| Crystal | Space group | Case | Theory | Remark | Result |
|---|---|---|---|---|---|
| SnGe$_{5}$ | Pmm2 | neutral germanium-on-tin antisite defect, cell size N$_{atoms}$ = 24 | r2SCAN | - | DOS within ~0.4 eV of E$_{F}$ 0.038 states/eV per atom |
| Ti3Zr2C2N3 | C2/m | Hf substituting for Zr, 25% Hf | PBEsol | - | DOS within ~0.4 eV of E$_{F}$ 0.314 states/eV per atom |
| Rh$_{2}$BaP$_{2}$ | I4/mmm | neutral rhodium-on-phosphorus antisite defect, cell size N$_{atoms}$ = 25 | optB86b-vdW | - | DOS within ~0.4 eV of E$_{F}$ 0.433 states/eV per atom |
| WV$_{6}$Ge | Amm2 | neutral germanium-on-vanadium antisite defect (site 1 of 4), cell size N$_{atoms}$ = 32 | HSE06 | - | DOS within ~0.4 eV of E$_{F}$ 0.477 states/eV per atom |
| Ti$_{2}$ZrHf$_{3}$N$_{6}$ | P1 | - | HSE06 | - | DOS within ~0.4 eV of E$_{F}$ 0.297 states/eV per atom |
| Hf3Ru2Ga | P4/mmm | - | r2SCAN | - | DOS within ~0.4 eV of E$_{F}$ 0.583 states/eV per atom; G$_{VRH}$ 60.16 GPa; Young's modulus E in the Hill approximation 161.4 GPa; single-crystal elastic constant C11 267.3 GPa; single-crystal elastic constant C12 119.1 GPa; single-crystal elastic constant C13 142.2 GPa |
| L10 IrV | - | substitutional rhodium on the iridium site, 1 of 16 replaced | HSE03 | doubtful: the cells may differ in a second way, such as a distortion that only some of them made, so their differences needn't come from the stated change | DOS within ~0.4 eV of E$_{F}$ 0.704 states/eV per atom |
| Pd$_{7}$Fe | Fmmm | - | WC | - | DOS within ~0.4 eV of E$_{F}$ 1.117 states/eV per atom; spin polarization around the Fermi energy -20.44 %; max. atomic spin moment m$_{s}$ 3.319 μ_B |
| Ba2Cu4Zn5 | C2/m | - | OFR2 | - | DOS within ~0.4 eV of E$_{F}$ 0.462 states/eV per atom |
| palladium sulfide | P$\bar{3}$m1 | biaxially strained by +2% in the (0001) plane | PBEsol | - | DOS within ~0.4 eV of E$_{F}$ 0.576 states/eV per atom |
| orthorhombic copper germanium selenide | - | substitutional zinc on the copper site, x_Zn = 25% | optB86b-vdW | - | DOS within ~0.4 eV of E$_{F}$ 0.171 states/eV per atom |
| Cu$_{3}$AsS$_{2}$Se$_{2}$ | Fmm2 | - | PBEsol | - | DOS within ~0.4 eV of E$_{F}$ 0.364 states/eV per atom |
| Cr$_{3}$Nb$_{4}$ | P6/mmm | - | LDA | - | DOS within ~0.4 eV of E$_{F}$ 1.053 states/eV per atom |
| Cu$_{2}$AgO$_{4}$ | C2/c | substitutional zinc on the copper site, 1 of 8 replaced | HSE06 | - | DOS within ~0.4 eV of E$_{F}$ 0.182 states/eV per atom |
| Ca2PtAuN | P4/mmm | neutral N vacancy, 30-atom cell | r2SCAN | - | DOS within ~0.4 eV of E$_{F}$ 0.408 states/eV per atom |
| Al$_{2}$ScSi | P4/mmm | substitutional indium on the aluminum site, 1 of 16 replaced | HSE06 | - | DOS within ~0.4 eV of E$_{F}$ 0.326 states/eV per atom |
| La$_{5}$Mg$_{4}$Sr | P4/mmm | neutral magnesium vacancy (site 1 of 2), cell size N$_{atoms}$ = 40 | r2SCAN | - | DOS within ~0.4 eV of E$_{F}$ 1.179 states/eV per atom |
| Os$_{2}$Ba$_{6}$N$_{6}$O | R$\bar{3}$ | - | PBEsol | - | DOS within ~0.4 eV of E$_{F}$ 0.600 states/eV per atom; spin polarization around the Fermi energy 7.06 %; max. atomic spin moment m$_{s}$ 0.045 μ_B |
| BiIn$_{3}$Au$_{3}$Sb$_{2}$ | P3m1 | substitutional platinum on the gold site (next to 4 In and 4 Sb), 1 of 12 replaced | r2SCAN | doubtful | DOS within ~0.4 eV of E$_{F}$ 0.401 states/eV per atom |
| Co$_{4}$ZrMg | F$\bar{4}$3m | substitutional tin on the magnesium site, 1 of 4 replaced | HSE06 | - | DOS within ~0.4 eV of E$_{F}$ 0.373 states/eV per atom; spin polarization around the Fermi energy -0.28 %; total spin moment m$_{s}$ of the cell 25.9 μ_B; max. atomic spin moment m$_{s}$ 1.963 μ_B |
| Cr$_{23}$C$_{6}$ | Fm$\bar{3}$m | substitutional nitrogen on the carbon site, 1 of 6 replaced | HSE06 | - | DOS within ~0.4 eV of E$_{F}$ 0.529 states/eV per atom |
| Al$_{6}$Cu$_{2}$RuW | Amm2 | - | v2-sregTM | - | DOS within ~0.4 eV of E$_{F}$ 0.468 states/eV per atom |
| AgMgF$_{4}$ | P2$_{1}$/c | - | HSE06 | - | DOS within ~0.4 eV of E$_{F}$ 0.213 states/eV per atom |
| purple plague (AuAl$_{2}$) | Fm$\bar{3}$m | substitutional copper on the aluminum site, 1 of 32 replaced | vdW-DF3-opt1 | doubtful | DOS within ~0.4 eV of E$_{F}$ 0.348 states/eV per atom |